Simulation summary

triclinic PtBiS3 (space group P-1) by r2SCAN+rVV10 => magnetic moment 0.00 μB/atom
BaB3C2N (space group C2) by r2SCAN => magnetic moment 0.00 μB/atom
Fe6GaAl5 (space group Cmmm) by r2SCAN => magnetic moment 0.00 μB/atom
orthorhombic GeMo2N4 (space group Aem2) by r2SCAN => magnetic moment 0.00 μB/atom